formula, space group, case, theory, remark, result
Hf2Ti2P5, C2/m, -, TPSS, -, calculated band-gap energy 0.00 eV
RuCo2Cu, P4/mmm, "neutral Co vacancy (VCo), 32-atom cell, chemical potentials of the pure elements", r2SCAN+rVV10, -, defect formation enthalpy ΔHf 1.99 eV
MgZn2WN4, I-42m, "Ga incorporated on the Mg sublattice (GaMg), 1 out of 5", HSE06, -, calculated largest energy gap near the Fermi level 3.553 eV; calculated ε(lowest unoccupied) − ε(highest occupied) 0.000 eV
MgCu4P2, P42/mnm, -, r2SCAN, -, lattice parameter along the a axis 7.114 angstrom; unit-cell edge length c 3.747 angstrom; calculated density 5.962 g/cm3; mean nearest-neighbor separation 2.341 angstrom; closest atom–atom distance 2.278 angstrom
ZrTiSn, P4/nmm, "(100) surface plane, film thickness 9.9 Å", HSE06, -, workfunction 3.95 eV
Sc5HfN6, C2/m, -, optPBE-vdW, -, electronic density of states near the Fermi level (within about 0.4 eV) 0.130 states/eV per atom
Pt2SSe2Te, Pm, "Sb incorporated on the Te sublattice (SbTe) (site 2 of 2), 1 out of 4", rev-vdW-DF2, -, electronic density of states near the Fermi level (within about 0.4 eV) 0.242 states/eV per atom
Ti2FeIr, Fm-3m, "(110) surface plane, film thickness 8.5 Å", r2SCAN, doubtful, E_surf 2.30 J/m^2
ThCu2P2, P-3m1, "(11-20) surface plane, film thickness 7.9 Å", HSE06, -, E_surf 1.09 J/m^2
NaCl-type LiI, -, "(110) surface plane, film thickness 6.3 Å", PBEsol, -, E_surf 0.27 J/m^2
LiSc2RuO6, P21/c, "neutral Li on the Ru site (LiRu), 40-atom supercell", r2SCAN, not the ground state, average outward displacement of the defect's nearest neighbors 0.117 angstrom; maximum displacement of a host atom from its unrelaxed position 0.325 angstrom
Cd3HgZnS5, R3m, "(11-20) surface plane, film thickness 6.1 Å", SOGGA, -, valence band maximum below the vacuum level 5.74 eV
SrRh2B2, Fddd, "(010) surface plane, film thickness 7.0 Å", PBEsol, -, workfunction 3.90 eV
Zr2NiSi2, C2/m, "(010) surface plane, film thickness 3.9 Å", r2SCAN, -, E_surf 2.36 J/m^2
CaLaCo4, F-43m, "neutral Co on the Ca site (CoCa), 24-atom cell, chemical potentials of the pure elements", r2SCAN, -, defect formation enthalpy ΔHf 0.12 eV
PtIn2, Fm-3m, "Ge incorporated on the In sublattice (GeIn), 1 out of 16", r2SCAN, -, substitution energy 0.62 eV